Computed values

monoclinic Ta2S5 (space group C2/c, no. 15) by DFT (PBEsol) -> ΔHf -0.8 eV atom⁻¹
tetragonal RbCoSe2 (space group I-4m2, no. 119) by HSE06 hybrid DFT -> ΔHf -0.3 eV atom⁻¹
rhombohedral Hg5Se4Te (space group R3m, no. 160) by PET-OMat-S (machine-learned potential) -> ΔHf -0.2 eV atom⁻¹
rhombohedral KNa2Ag3SbP (space group R3m, no. 160) by BEEF-vdW -> ΔHf -0.3 eV atom⁻¹
monoclinic Li2B2STe2Se (space group C2, no. 5) by r2SCAN meta-GGA -> ΔHf -0.5 eV atom⁻¹
trigonal Cu4In3GaO8 (space group P-3m1, no. 164) by vdW-DF-C09 (remark: doubtful: it includes the strain energy of another functional's geometry) -> ΔHf -1.2 eV atom⁻¹
CsYTlInI6 (space group R3) by r²SCAN+SOC -> ΔHf -1.4 eV atom⁻¹
ZnInGaZrN4 (space group Pm) by HSE06 hybrid DFT -> ΔHf -0.5 eV atom⁻¹
cubic perovskite BaNbO3 (space group Pm-3m, no. 221) by DFT (PBEsol) -> ΔHf -3.0 eV atom⁻¹
tetragonal Mo2IrSi3 (space group P4/mmm, no. 123) by TM -> ΔHf -0.4 eV atom⁻¹
trigonal In2GaAl3N6 (space group P3m1, no. 156) by r2SCAN meta-GGA -> ΔHf -0.9 eV atom⁻¹
cubic Y6Al2O (space group Fm-3m, no. 225) by r2SCAN meta-GGA -> ΔHf -0.9 eV atom⁻¹
cubic PdAu7 (space group Fm-3m, no. 225) by DFT-LDA -> ΔHf 0.0 eV atom⁻¹
monoclinic Ti3Mo2WB6 (space group C2, no. 5) by rev-vdW-DF2 (remark: doubtful: it includes the strain energy of another functional's geometry) -> ΔHf -0.8 eV atom⁻¹
monoclinic LiAlTe2O8 (space group C2/m, no. 12) by r²SCAN+D3(BJ) -> ΔHf -1.5 eV atom⁻¹
orthorhombic InGa3NAs3 (space group Amm2, no. 38) by DFT (PBEsol) -> ΔHf 0.0 eV atom⁻¹